DFT results

a 4-atom Cu cluster on Si(100)-(2×1), with one H on each dimer atom by r2SCAN+rVV10 (remark: this method missed its lab check; reactions weren't searched for, so a lower one may exist) => energy of a form that breaks surface bonds, relative to the lowest intact form -0.94 eV
Al-terminated Al3Ta(110) slab with As substituted at one Al site 4.0 Å below the surface by rev-vdW-DF2 (remark: this method missed its lab check on pure metals) => substitution energy (As taken from gaseous AsH3 minus 3/2 H2, Al returned to solid Al) 0.08 eV
a-InGaZnO (In:Ga:Zn = 2:1:1), O atom (bonded to 3 In and 1 Ga; 3.26 Å from the defect) at an O vacancy holding two H (charge +2; as one H on metal and a hydroxyl; the missing O was bonded to 3 In; nearest metals In at 1.9 Å, In at 2.1 Å, In at 2.3 Å, In at 3.1 Å and Ga at 3.3 Å) by HSE06 on r2SCAN geometries (remark: such values missed their lab check; a learned potential made the glass) => quadrupole coupling C_Q of ¹⁷O -2.24 MHz
AlMe2Cl adsorbed on amorphous Si3N4 with 4.3 NH2 and 4.3 NH per nm², coverage 0.86 per nm², intact by r2SCAN+rVV10 (remark: one small patch, and a learned potential made the glass; the surface is metastable, as it has a lower form) => deformation energy of the surface 0.50 eV, deformation energy of the adsorbate 0.57 eV, interaction energy of the deformed adsorbate and surface -3.05 eV, nonlocal dispersion term of the adsorption energy -0.35 eV